Computed values

Crystal, Space group, Method, CIELAB lightness L*, CIELAB red-green coordinate a*, Colour coordinate b*, CIELAB chroma
CaPdSn, "P-62m, hexagonal", r2SCAN meta-GGA, 79, -3, 6, 7
YSc2Mg5, "I4/mmm, tetragonal", r2SCAN meta-GGA, 81, -3, 0.00, 3
AlB2-type CrB2, -, r2SCAN meta-GGA, 77, 2, 4, 5
Mn2SbAs, P-6m2, r2SCAN meta-GGA, 77, 4, 5, 7
Hf2Al3, "Fdd2, orthorhombic", r2SCAN meta-GGA, 77, 1, 3, 3
ZrFe4Sb, "F-43m, cubic", r2SCAN meta-GGA, 81, -1, 3, 3
SrMg3Rh, Pm-3m, r2SCAN meta-GGA, 72, 2, -4, 5
SrCa3Pd, "Pm-3m, cubic", r2SCAN meta-GGA, 85, -5, 7, 9
TiMo2CoP4, P-3m1, r2SCAN meta-GGA, 75, -1, -3, 3
SrZn2Ga3, "P6/mmm, hexagonal", r2SCAN meta-GGA, 83, 4, -6, 8
Ca5In2Sn, "I4/mcm, tetragonal", r2SCAN meta-GGA, 79, -4, 1, 4
BaScBi2, "C2/m, monoclinic", r²SCAN+rVV10, 71, -2, 5, 5